clean AlN(101̄0), surface Al atom (bonded to 3 N, and to C of the adsorbate; level with the adsorbate-free surface's top heavy atom) beside reacted AlEt3 (split into C4H10Al (on Al and N) and C2H5 (on Al)), adsorbed at an areal density of 1.08/nm²
functional: HSE06 ΔSCF on r2SCAN+rVV10 geometries
remark: its lab check passed, but had no case like this; other products may be lower
core-level Al 2p3/2 binding-energy shift (relative to the substrate's own line): 0.92 eV